Calculated properties

Co2NiSi6 (Immm), neutral Si vacancy (4-fold site), 36-atom cell by DFT-r2SCAN → DOS near E_F (about ±0.4 eV) 0.284 states/eV per atom
Hf2CSn MAX phase, Ga_Sn, sublattice concentration 1/8 by DFT-PBEsol → DOS near E_F (about ±0.4 eV) 0.330 states/eV per atom